Calculated properties

Task: estimate the r²SCAN result for MnFe8Ni3 in Pmmm, #47 (P = 7.5 GPa).
Answer: net magnetic moment 2.33 μB/atom

Q: What does PBEsol give for UPt4B in P6/mmm, #191 ((11-20) biaxial strain, ε∥ = +1.5%, ε⊥ = 0)?
A: The net magnetic moment is 0.36 μB/atom.